Formula  Space group  Functional  Remark  Average altermagnetic spin splitting (HSE06) [eV]
CaV<sub>4</sub>O<sub>5</sub> (calcium vanadium oxide)  I4/m, No. 87  a test of r²SCAN's magnetic order (no splitting calculated)  -  0.000
MnCrF<sub>6</sub> (manganese chromium fluoride)  C2/c, No. 15  a test of r²SCAN+U's magnetic order (no splitting calculated)  -  0.000
Ge2V3O10  P42/mnm  a study of an altermagnet's splitting in HSE06 (with r²SCAN+U's k-mesh correction)  from a coarse k-mesh  0.015
Rb<sub>2</sub>WI<sub>2</sub>Br<sub>4</sub>  I4/mmm, No. 139  a test of r²SCAN+U+rVV10's magnetic order (no splitting calculated)  -  0.000
RbRu<sub>2</sub>O<sub>5</sub>F  I-4m2, No. 119  a study of an altermagnet's splitting in HSE06 (with r²SCAN's k-mesh correction)  from a coarse k-mesh  0.046
VF4  P21/c  a study of an altermagnet's splitting in HSE06 (with r²SCAN+U's k-mesh correction)  -  0.013
LiMnF<sub>4</sub> (lithium manganese fluoride)  P2<sub>1</sub>/c, No. 14  a test of r²SCAN's magnetic order (no splitting calculated)  -  0.000
VP<sub>2</sub>O<sub>7</sub>  Fdd2, No. 43  a study of an altermagnet's splitting in HSE06 (with r²SCAN+U's k-mesh correction)  -  0.001
Mn<sub>2</sub>Cu<sub>2</sub>AsP  C222, No. 21  a study of an altermagnet's splitting in HSE06 (with r²SCAN's k-mesh correction)  from a coarse k-mesh  0.173
Li<sub>2</sub>Fe<sub>2</sub>OSe<sub>3</sub>  Pc, No. 7  a study of an altermagnet's splitting in HSE06 (with r²SCAN's k-mesh correction)  from a coarse k-mesh  0.053
Li3Fe2PdF12  P21/c  a study of an altermagnet's splitting in HSE06 (with r²SCAN+U's k-mesh correction)  from a coarse k-mesh  0.020
NiTeO<sub>4</sub>  I4<sub>1</sub>md, No. 109  a study of an altermagnet's splitting in HSE06 (with r²SCAN+U's k-mesh correction)  from a coarse k-mesh  0.123
LiTi<sub>2</sub>Cl<sub>6</sub> (lithium titanium chloride)  C2, No. 5  a study of an altermagnet's splitting in HSE06 (with r²SCAN+U+rVV10's k-mesh correction)  -  0.021
cubic perovskite BaRuO3  Pm-3m  a test of r²SCAN+rVV10's magnetic order (no splitting calculated)  -  0.000
Cu(OH)F  P21/c  a test of r²SCAN's magnetic order (no splitting calculated)  -  0.000
SrFe<sub>2</sub>OS<sub>2</sub>  Pmmn, No. 59  a test of r²SCAN's magnetic order (no splitting calculated)  -  0.000